## tetragonal CrSe [P4_2/mmc]
r²SCAN+rVV10 results
electron effective mass: 0.61 mₑ

## tetragonal V2ZrHgO8 [I-4]
r2SCAN meta-GGA results
computed direct gap E_g^dir: 2.35 eV

## Li3Sc(BO3)2 [P-1]
PBEsol, of the electrons alone, at long wavelengths results
refractive index n: 1.797
birefringence: 0.088

## NaCl-type BaPo
r²SCAN+rVV10 results
magnetic moment per atom: 0.00 μ_B/atom

## orthorhombic ZnAgMg [Imma], wavelength: 350, thickness: 10
DFT (PBEsol) results
b*: 0.00
C* (CIE L*C*h): 3
solar absorptance α_s (flat surface): 24 %
luminous transmittance in daylight (10 nm film): 23 %
bandwidth of hyperbolic dispersion: 0.00 eV
reflectance contrast between polarisations at 350 nm: 2 points

## monoclinic AcLi2SbS4 [C2]
r²SCAN with spin-orbit coupling results
uniaxial spin fraction at the CB edge (r2SCAN): 100 %
CBM spin splitting (r2SCAN): 60 meV
fraction of the valence-band-edge spin texture along a single axis (r2SCAN): 81 %
r²SCAN spin-splitting energy ΔE at the VBM: 10 meV
linear spin-splitting coefficient at the conduction band minimum (r2SCAN): 0.98 eV Å

## tetragonal TlRh4Mg2Ge [P4/mmm]
phonons alone in r²SCAN, at 300 K results
electron λ_mfp (300 K, r2SCAN): 38.7 nm

## orthorhombic WO2 [Pbcn]
r2SCAN meta-GGA results
bandwidth of hyperbolic dispersion: 0.00 eV
C* (CIE L*C*h): 9
CIELAB L*: 57
a* (CIE 1976 L*a*b*): 6
b*: -6
solar absorptance α_s (flat surface): 65 %

## Mg2Cu3Zn [R-3m]
r2SCAN meta-GGA results
magnetic moment per atom: 0.00 μ_B/atom

## orthorhombic SrHF [Pnma]
optB86b-vdW results
magnetic moment per atom: 0.00 μ_B/atom

## KLiO [P4/nmm]
r2SCAN meta-GGA results
electron effective mass: 0.56 mₑ

## rhombohedral TlSb2O3I [R3]
r²SCAN with spin-orbit coupling results
r²SCAN linear spin-splitting constant α_VBM: 0.18 eV Å
valley splitting energy at the top of the valence band with the r2SCAN meta-GGA: 0.000 meV